First-principles data

formula; system; method; remark; result
amorphous gallium zinc oxide with an atomic Ga:Zn ratio of 1:1; "Zn atom (neighbours O at 1.89, 2.02, 2.06 and 2.15 Å; nearest metal Ga at 2.80 Å; 2.44 Å from the defect) at interstitial H (charge +1; as a hydroxyl; nearest metals Zn at 2.4 Å, Zn at 2.5 Å, Zn at 2.5 Å, Ga at 3.0 Å and Zn at 3.0 Å)"; LAK on r2SCAN geometries; "such values missed their lab check; a learned potential made the glass"; "C_Q(⁶⁷Zn) -25.4 MHz; quadrupole asymmetry parameter η 0.57"
amorphous Ga-Zn oxide (Ga:Zn = 1:5); "Zn atom (bonded to 4 O; 3.05 Å from the defect) at an O vacancy holding two H (charge +2; as one H on metal and a hydroxyl; the missing O was bonded to 1 Ga and 3 Zn; nearest metals Ga at 1.7 Å, Zn at 2.1 Å, Zn at 2.1 Å, Zn at 2.3 Å and Zn at 3.4 Å)"; r2SCAN; "such values missed their lab check; a learned potential made the glass"; "C_Q(⁶⁷Zn) 24.6 MHz; quadrupole asymmetry parameter η 0.62"
amorphous indium zinc oxide with an atomic In:Zn ratio of 1:2; "Zn atom (bonded to 4 O; 3.81 Å from the defect) at an O vacancy (charge 0; the missing O was bonded to 4 Zn; nearest metals Zn at 1.4 Å, Zn at 1.6 Å, Zn at 1.7 Å, Zn at 2.3 Å and Zn at 3.1 Å)"; HSE06 on r2SCAN geometries; "such values missed their lab check; a learned potential made the glass"; C_Q(⁶⁷Zn) 12.8 MHz
amorphous indium zinc oxide with an atomic In:Zn ratio of 1:5; "Zn atom (with a share of the trapped electrons; neighbours O at 1.92 and 1.98 Å; nearest metal Zn at 2.49 Å; 3.0 Å from the defect) at interstitial H (charge -1; as a hydroxyl; nearest metals Zn at 2.4 Å, Zn at 2.4 Å, Zn at 2.4 Å, Zn at 2.6 Å and Zn at 2.7 Å)"; LAK on r2SCAN geometries; "such values missed their lab check; a learned potential made the glass; metals trap two of the electrons, and in HSE06 such forms are almost never as stable as charge +1; includes a lasting rearrangement of the glass"; "C_Q(⁶⁷Zn) 45.1 MHz; quadrupole asymmetry parameter η 0.65"
amorphous gallium zinc oxide with an atomic Ga:Zn ratio of 1:2; "Zn atom (bonded to 4 O; 3.97 Å from the defect) at interstitial H (charge -1; as H on metal; nearest metals Ga at 1.7 Å, Zn at 1.7 Å, Ga at 2.6 Å, Zn at 2.9 Å and Zn at 3.3 Å)"; r2SCAN; "such values missed their lab check; a learned potential made the glass; usually not the lowest form at this charge"; "C_Q(⁶⁷Zn) 19.1 MHz; quadrupole asymmetry parameter η 0.83"
a-InGaZnO4 at a low density of 5.53 g/cm³; "Zn atom (neighbours O at 1.87, 1.94, 2.09 and 2.10 Å; nearest metal Zn at 2.85 Å; 2.52 Å from the defect) at interstitial H (charge +1; as a hydroxyl; nearest metals Ga at 2.3 Å, Zn at 2.4 Å, Zn at 2.5 Å, Zn at 2.5 Å and Ga at 2.9 Å)"; r2SCAN; "such values missed their lab check; a learned potential made the glass"; "C_Q(⁶⁷Zn) -35.6 MHz; quadrupole asymmetry parameter η 0.40"
amorphous In-Ga-Zn oxide (In:Ga:Zn = 1:3:6); "Zn atom (bonded to 3 O; to 4 O without the defect; 2.08 Å from the defect) at an O vacancy (charge 0; the missing O was bonded to 1 Ga and 3 Zn; nearest metals Ga at 1.6 Å, Zn at 1.6 Å, Zn at 2.1 Å, Zn at 2.4 Å and Ga at 3.4 Å)"; r2SCAN; "such values missed their lab check; a learned potential made the glass"; "C_Q(⁶⁷Zn) 37.6 MHz; quadrupole asymmetry parameter η 0.58"
a-In–Ga–Zn–O with cation ratio In:Ga:Zn = 3:2:1; Zn atom (bonded to 4 O at 1.91 to 2.02 Å), quenched, defect-free, sample ID 4; LAK on r2SCAN geometries; "such values missed their lab check; a learned potential made the glass"; C_Q(⁶⁷Zn) -15.5 MHz